Computed values

| Formula | Symmetry | Method | D(E) averaged from about 0.4 eV below to about 0.4 eV above E$_{F}$ [states/eV per atom] |
|---|---|---|---|
| Ni$_{2}$PtPd$_{3}$Si$_{3}$ | Amm2, #38 | LDA | 0.256 |